DFT results

When hercynite (FeAl2O4) is calculated with r2SCAN meta-GGA, the density is 4.29 g/cm³, the energy above competing phases is 48 meV/atom and the cohesive energy is 6.04 eV/atom. In experiments on FeAl2O4 (Fd-3m), the density is 4.26 g/cm³ (hercynite (spinel)).
We ran r2SCAN meta-GGA on YRhSi in Pnma and found that its density is 6.77 g/cm³, its energy above competing phases is -8 meV/atom, its cohesive energy is 5.85 eV/atom and its states at Fermi level is 0.42 per eV per atom.
We ran r2SCAN meta-GGA on GaRhI6 in Fdd2 and found that its density is 5.45 g/cm³, its energy above competing phases is 47 meV/atom and its cohesive energy is 2.40 eV/atom.
When CsPb in Pm-3m is calculated with DFT (PBE), the density is 5.61 g/cm³, the energy above competing phases is 403 meV/atom and the cohesive energy is 1.69 eV/atom.
When CeTa2B6 in Immm is calculated with DFT (PBE), the density is 9.41 g/cm³, the energy above competing phases is 122 meV/atom, the cohesive energy is 7.05 eV/atom and the states at Fermi level is 0.64 per eV per atom.
When LuNi4Pb in F-43m is calculated with r2SCAN meta-GGA, the density is 11.95 g/cm³, the energy above competing phases is 51 meV/atom, the cohesive energy is 4.53 eV/atom and the states at Fermi level is 0.72 per eV per atom.
When PbCo2(HPO3)3 in R3m is calculated with r2SCAN+U, the density is 4.50 g/cm³ and the energy above competing phases is 11 meV/atom.
We ran DFT (PBE) on Cs2BaAsI in P6_3/mmc and found that its density is 3.23 g/cm³, its energy above competing phases is 163 meV/atom, its cohesive energy is 2.45 eV/atom and its states at Fermi level is 0.19 per eV per atom.